DFT results

| Formula | Case | Method | Remark | Defect concentration for a 10% reduction in lattice thermal conductivity at room temperature [cm⁻³] | Defect concentration for a 50% reduction in lattice thermal conductivity at room temperature [cm⁻³] |
|---|---|---|---|---|---|
| 4H-SiC | lithium substituting for silicon, polytype 4H, quasicubic silicon site, charge-neutral with 3 unpaired electrons, averaged over crystal directions | HSE06 (partly with r2SCAN force constants) + T-matrix and Boltzmann transport | the same calculation in r2SCAN missed its lab check; leaves out scattering by the defect's spin or reorientation; the change in the bonds probably reaches beyond the atoms calculated; from a small supercell, whose images affect the defect strongly | 3.9e+18 | 5.8e+19 |